DFT results

According to DFT-r2SCAN, N on O's site next to a vacancy of O in alpha-quartz SiO2 [P3221] (charge -1) has a Bader charge of Si (one atom 0.8 Å from the defect's centre) of 2.75 e, a Bader charge of O (one atom 2.2 Å from the defect's centre) of -1.64 e, a Bader charge of O (one atom 2.3 Å from the defect's centre) of -1.62 e, a Bader charge of Si (one atom 2.3 Å from the defect's centre) of 2.06 e, a Bader charge of Si (one atom 2.7 Å from the defect's centre) of 3.18 e and a Bader charge of O (one atom 3.1 Å from the defect's centre) of -1.62 e.
According to r2SCAN-D4//ωB97X-D3(BJ), e + SnCl2(OH2) → H2O + SnCl2+ + 2e (dissociative ionization, gas phase) (remark: not checked against measurements) has a thermochemical threshold energy at 0 K of 10.50 eV.
At the PBE0-D3(BJ) on r2SCAN+rVV10 geometries level, one CO molecule in porous OSG (SiCOH) network of composition Si27C18O45H54 with three Si atoms for every two methyl groups (remark: not checked against measurements; the glass is a bond-switching model) shows a solution energy at the lowest site (from the free gas, negative if bound, median over 5 cells) of -0.25 eV.
At the DFT-PBEsol level, the Σ3 (110)/(114)[1-10] asymmetric tilt grain boundary in diamond-cubic C (remark: not checked against measurements; may depend on the cell's size) shows a grain boundary energy of 2.474 J/m².